DFT results

## monoclinic HfO2 in P21/c, In on Hf's site next to Lu on Hf's site, charge -1, spin 1/2, about C1 symmetry
PBEsol on HSE06 geometries results
remark: this charge is never the stable one
total hafnium spin population: -0.03 electrons
total indium spin population: 0.00 electrons
total lutetium spin population: 0.01 electrons
total oxygen spin population: 1.02 electrons